Computed values

When TiSnO4 (Cmmm) is calculated with r2SCAN, the magnetization M is 0.00 μB/atom. We ran r2SCAN on SrHgSn (P63mc) and found that its magnetization M is 0.00 μB/atom. We ran r²SCAN+rVV10 on Sc2HfSe4 (P2/c) and found that its magnetization M is 0.00 μB/atom. We ran PBEsol on Li<sub>2</sub>SrMg<sub>2</sub>Pt (P-3m1, No. 164) and found that its magnetization M is 0.00 μB/atom. When Na<sub>12</sub>BeTe<sub>3</sub>F<sub>8</sub> (I-43m, No. 217) is calculated with r2SCAN, the magnetization M is 0.00 μB/atom. When LiMgGa (P-62m, No. 189) is calculated with r2SCAN, the magnetization M is 0.00 μB/atom. When Y3MgN (Pm-3m) is calculated with r2SCAN, the magnetization M is 0.00 μB/atom. When MgRhGe (Pnma, No. 62) is calculated with r2SCAN, the magnetization M is 0.00 μB/atom. We ran r²SCAN+rVV10 on HgIBr (Pmmn, No. 59) and found that its magnetization M is 0.00 μB/atom. We ran HSE06 on CuO₈W₂Y (P2/c) and found that its magnetization M is 0.00 μB/atom. We ran r2SCAN on ScTaC<sub>2</sub> (Fd-3m, No. 227) and found that its magnetization M is 0.00 μB/atom. We ran r²SCAN+rVV10 on CsKSnClF3 (Pnma) and found that its magnetization M is 0.00 μB/atom. We ran r²SCAN+rVV10 on PdPtP4 (P2/m) and found that its magnetization M is 0.00 μB/atom. We ran r2SCAN on KCuPtS<sub>3</sub> (Cmcm, No. 63) and found that its magnetization M is 0.00 μB/atom. We ran r2SCAN on LaPaO<sub>4</sub> (P4/mmm, No. 123) and found that its magnetization M is 0.00 μB/atom. When ZrOSe (P4/nmm) is calculated with r²SCAN+rVV10, the magnetization M is 0.00 μB/atom.